First-principles data

Crystal	Symmetry	Case	Theory	Calculated largest gap near EF [eV]	Calculated ε(lowest unoccupied) − ε(highest occupied) [eV]	experiment
Zn2SeTe	P-4m2, #115	neutral vacancy on the Te sublattice (V_{Te}), 32-atom cell	PBE0@PBE	2.776	2.776	undoped ZnSe0.5Te0.5 (alloy, F-43m): band gap 2.12 eV